Calculated properties

LiC (lithium carbide) (space group Immm), +2% biaxial strain in the (010) plane by PBEsol+D3(BJ) -> average electron effective mass 0.56 mₑ
Ga2TeSe (space group P-3m1) by r2SCAN+rVV10 -> min. optical phonon freq. at Γ (imag. as negative) 30.78 1/cm
SrTi2SnO6 (space group P4/mmm) by SCAN -> volume per atom 12 Å³ per atom
intermetallic MnFeNi (space group Imm2), +1.2% biaxial strain in the (001) plane by GGA-PBEsol (remark: doubtful) -> volume per atom 10 Å³ per atom
Ce2TaPO8 (space group Cm) by HSE06+D3(BJ) -> maximum spin magnetic moment on a single atom 0.938 Bohr magnetons
GaAl3N4 (gallium aluminum nitride) (space group P3m1), -1% biaxial strain in the (0001) plane by GGA-PBEsol -> static relative permittivity 9
InBP2 (space group P3m1), +1% uniaxial strain along [0001] by LDA -> average DOS within approximately ±0.2 eV of the Fermi level 0.122 states/eV per atom
Mg2ZnO3 (magnesium zinc oxide) (space group P-3m1), +2% biaxial strain in the (0001) plane, other dimensions held by LDA -> computed E_gap 3.1 eV
In2AlAs2Sb (space group Imm2) by GGA-PBEsol -> formation energy -0.2 eV/atom
intermetallic MgPt (space group P213), -0.5% biaxial strain in the (001) plane by GGA-PBE -> computed E_gap 0.0 eV
akimotoite (MgSiO3) (space group R-3) by GGA-PBE (remark: doubtful: it includes the strain energy of another functional's geometry) -> formation energy -2.6 eV/atom; vs measured: formation enthalpy -1486.6 kJ/mol (ilmenite, 298 K)
HfSi2 (hafnium silicide) (space group Fddd) by CHGNet 0.3.0 (machine-learned potential) (remark: without LO-TO splitting) -> highest phonon wavenumber at q = 0 (without LO–TO splitting) 281 1/cm